{"compound": "monoclinic ZrO2", "space_group": "P21/c", "system": "pair made of O-site N and Zr-site Y, charge +3, spin 1/2, on the O site with 3 Zr at a mean 2.09 Å, about C1 symmetry, nucleus: O with 1 N at 1.36 Å and 3 Zr at 2.26 to 2.41 Å, 1.36 Å from the atom with the most spin", "method": "DD-PBE0 on HSE06 geometries", "isotropic part of the ¹⁷O hyperfine tensor [MHz]": -12.4, "¹⁷O dipolar hyperfine coupling T (A∥ = a_iso + 2T) [MHz]": -22.4, "¹⁷O quadrupole coupling constant [MHz]": -12.2, "spin density integrated over the atom's Voronoi cell [electrons]": 0.117}
{"compound": "m-HfO2", "system": "pair made of Hf-site Ti and an interstitial Li atom, charge -1, spin 1, about C1 symmetry, nucleus: O with 2 Hf at 2.00 to 2.02 Å and 1 Ti at 2.09 Å, 2.09 Å from the atom with the most spin", "method": "PBEsol on HSE06 geometries", "isotropic part of the ¹⁷O hyperfine tensor [MHz]": 1.80, "¹⁷O dipolar hyperfine coupling T (A∥ = a_iso + 2T) [MHz]": -0.82, "¹⁷O quadrupole coupling constant [MHz]": -0.24, "spin density integrated over the atom's Voronoi cell [electrons]": 0.021}
{"compound": "α-Al2O3", "space_group": "R-3c", "system": "Ag on Al's site, charge +1, spin 1/2, about C1 symmetry, nucleus: O with 3 Al at 1.83 to 1.94 Å and 1 Ag at 2.07 Å, 2.07 Å from the atom with the most spin", "method": "DFT-HSE06", "isotropic part of the ¹⁷O hyperfine tensor [MHz]": -61.2, "¹⁷O dipolar hyperfine coupling T (A∥ = a_iso + 2T) [MHz]": -39.3, "¹⁷O quadrupole coupling constant [MHz]": -4.17, "quadrupole asymmetry parameter": 0.72, "spin density integrated over the atom's Voronoi cell [electrons]": 0.224, "spin-up minus spin-down s occupation in the atom's PAW sphere [electrons]": 0.009}